Simulation summary

Calculations on a free-standing 2D crystal of SnPtS2SeTe in Pm, no. 6 (1L nanosheet) with SevenNet-l3i5+D3(BJ) (machine-learned potential) yield a cleavage energy E_cl of 0.4 J/m2.